{"formula": "V_O–N complex near the a-Al2O3/a-InGaZnO4 interface", "case": "2.0 Å into the a-Al2O3 from interface 1", "xc": "r2SCAN", "remark": "one site in one model; a lower structure may be missing; includes a wider rearrangement of the stack; not checked against measurements", "binding energy Eb referenced to an isolated N atom, positive for a bound state, with the defect charge unchanged at +2 [eV]": 2.80, "N binding energy with EF at the valence band edge of a-InGaZnO4 (free-atom reference, positive = bound) [eV]": 3.41, "energy released on binding a free N atom, with the Fermi level at mid-gap of amorphous InGaZnO4 [eV]": 2.80, "binding energy Eb referenced to an isolated N atom, positive for a bound state, for the Fermi level at the conduction band minimum of amorphous InGaZnO4 [eV]": 4.74}